DFT results

CdGaSbTe in R3m / DFT (PBEsol) / incompressibility 45 GPa
LaScSi in I4/mmm / PET-OMAD-S (machine-learned potential) / incompressibility 69 GPa
Cu2InSb2 in P-3m1 / PET-OMat-S (machine-learned potential) (remark: doubtful: it relaxed to a cell whose proportions differ from the given one's by over 8%) / incompressibility 47 GPa
InGa5AlSb7 in R3m / DFT (PBEsol) / incompressibility 50 GPa